Simulation summary

r2SCAN run on Ca2MgPAs (Cmc21, No. 36), neutral P vacancy, 30-atom cell finished: mean outward shift of the defect site's first shell of neighbours = 0.002 Å, largest shift of a host atom = 0.140 Å
HSE06 run on Fe2Co3Ni4 (C2/m, No. 12), Pd atom occupying a Ni lattice site (next to 5 Co, 2 Fe and 5 Ni), 1 in 16 finished: density of states within about 0.4 eV of the Fermi level = 0.278 states/eV per atom, spin polarisation near the Fermi level = -30.80 %, net spin moment of the cell = 59.52 μB, largest spin moment on one atom = 3.296 μB